Calculated properties

C2As4O4Se3 (C2/c) was studied in r2SCAN+D3(BJ) (remark: doubtful), where its hole mass (harmonic mean over directions) equals 1.131 m_e.
Within DFT-LDA, KLa<sub>2</sub>MnO<sub>5</sub> (Immm) (↑↑↓) is found to have a net magnetic moment of 0.1 μB per atom.
Within DFT (PBEsol), Ti<sub>4</sub>WC<sub>4</sub>N (R-3m) is found to have a formation energy of -1.0 eV per atom.
Within DFT-LDA, MgPd2Zn (Pm-3m) (remark: doubtful: it includes the strain energy of another functional's geometry) is found to have a formation energy of -0.6 eV per atom.